First-principles data

DFT-r2SCAN gives substitutional Mn at the Al site of the Σ5 (210)[001] symmetric tilt grain boundary in CsCl-type RuAl (solute on the Al site 1.0 Å away from the interface plane, boundary area of 1.19 nm² per solute atom) (remark: not checked against measurements) a solute segregation energy, referenced to a substitutional site in bulk RuAl (negative values favour segregation) of 0.11 eV.